Simulation summary

Compound; Space group; Theory; Mean distance from the Y site to its first shell of neighbours [Å]
BiYSr2O2Te3; No. 8; HSE06; 2.032